[scalar-relativistic ωB97M-V] fluorine–thallium neutral-atom pair in isolation, lowest potential curve found, separated-atom asymptote set to zero (remark: not checked against measurements): interaction energy (0.6 Å apart) = 629.3 eV, interaction energy (0.7 Å apart) = 366.5 eV, interaction energy (0.8 Å apart) = 221.6 eV
[scalar-relativistic PBE0] titanium–iridium neutral-atom pair in isolation, lowest potential curve found, separated-atom asymptote set to zero (remark: not checked against measurements; lacks spin-orbit coupling, which matters here): interaction energy (1 Å apart) = 131.9 eV, interaction energy (1.1 Å apart) = 77.33 eV, interaction energy (1.2 Å apart) = 44.12 eV, interaction energy (1.3 Å apart) = 23.74 eV, interaction energy (1.4 Å apart) = 11.27 eV, interaction energy (1.5 Å apart) = 3.870 eV
[scalar-relativistic PBE0] an isolated pair of neutral Rh and Bi atoms, lowest electronic state found, relative to the separate atoms (remark: not checked against measurements; lacks spin-orbit coupling, which matters here): interaction energy (1.2 Å apart) = 134.6 eV, interaction energy (1.3 Å apart) = 87.37 eV, interaction energy (1.4 Å apart) = 56.39 eV, interaction energy (1.5 Å apart) = 35.77 eV, interaction energy (1.6 Å apart) = 21.98 eV, interaction energy (1.8 Å apart) = 7.013 eV
[scalar-relativistic LDA] phosphorus–scandium neutral-atom pair in isolation, lowest potential curve found, separated-atom asymptote set to zero (remark: not checked against measurements): interaction energy (0.15 Å apart) = 10939.2 eV, interaction energy (0.2 Å apart) = 6263.7 eV, interaction energy (0.25 Å apart) = 3975.6 eV, interaction energy (0.3 Å apart) = 2730.5 eV, interaction energy (0.35 Å apart) = 1874.7 eV, interaction energy (0.4 Å apart) = 1318.1 eV
[scalar-relativistic r2SCAN] boron–iodine neutral-atom pair in isolation, lowest potential curve found, separated-atom asymptote set to zero (remark: not checked against measurements): interaction energy (0.5 Å apart) = 600.3 eV, interaction energy (0.6 Å apart) = 350.3 eV, interaction energy (0.7 Å apart) = 212.4 eV, interaction energy (0.8 Å apart) = 135.1 eV, interaction energy (0.9 Å apart) = 89.17 eV, interaction energy (1 Å apart) = 59.60 eV
[scalar-relativistic CCSD(T)] rubidium–xenon neutral-atom pair in isolation, lowest potential curve found, separated-atom asymptote set to zero (remark: not checked against measurements): interaction energy (0.4 Å apart) = 5450.6 eV, interaction energy (0.45 Å apart) = 3884.1 eV, interaction energy (0.5 Å apart) = 2874.1 eV, interaction energy (0.6 Å apart) = 1683.2 eV, interaction energy (0.7 Å apart) = 1013.3 eV, interaction energy (0.8 Å apart) = 620.9 eV
[scalar-relativistic ωB97M-V] aluminum–scandium neutral-atom pair in isolation, lowest potential curve found, separated-atom asymptote set to zero (remark: not checked against measurements): interaction energy (0.15 Å apart) = 9680.3 eV, interaction energy (0.2 Å apart) = 5548.2 eV, interaction energy (0.25 Å apart) = 3492.6 eV, interaction energy (0.3 Å apart) = 2381.9 eV, interaction energy (0.35 Å apart) = 1698.2 eV, interaction energy (0.4 Å apart) = 1195.5 eV
[scalar-relativistic MP2] titanium–ruthenium neutral-atom pair in isolation, lowest potential curve found, separated-atom asymptote set to zero (remark: not checked against measurements): interaction energy (0.7 Å apart) = 523.9 eV, interaction energy (0.8 Å apart) = 291.7 eV, interaction energy (0.9 Å apart) = 165.4 eV, interaction energy (1 Å apart) = 94.31 eV, interaction energy (1.1 Å apart) = 52.27 eV